Computed values

crystal; symmetry; case; measured; method; result
SrAl2As2; R-3m; temperature: 300, grain: 50; -; Boltzmann equation in r2SCAN; "mean lattice thermal conductivity at 300 K by the Boltzmann equation in r2SCAN 11.29 W/(m K); lattice thermal conductivity in its worst direction at 300 K by the Boltzmann equation in r2SCAN 9.71 W/(m K); ratio of the best direction's lattice thermal conductivity to the worst's at 300 K by the Boltzmann equation in r2SCAN 1.24; mean width of the phonons, as a share of their frequency, at 300 K by the Boltzmann equation in r2SCAN 0.8 %; share of the lattice thermal conductivity that is tunnelling between modes at 300 K by the Boltzmann equation in r2SCAN 1 %; lattice thermal conductivity in r2SCAN at 300 K in grains of 50 nm 6.0 W/(m K)"
10H-ZnS; P63mc; -; ZnS (phase not stated): thermal conductivity = 27.2 W/(m K) (293 K); Boltzmann equation in r2SCAN; mean lattice thermal conductivity at 300 K by the Boltzmann equation in r2SCAN 27.17 W/(m K)
Li2GeS3; Cmc21; temperature: 300; -; Boltzmann equation in r2SCAN; mean lattice thermal conductivity at 300 K by the Boltzmann equation in r2SCAN 8.54 W/(m K)
Na3LuO2F2; R-3m; temperature: 300; -; Boltzmann equation in r2SCAN; mean lattice thermal conductivity at 300 K by the Boltzmann equation in r2SCAN 7.50 W/(m K)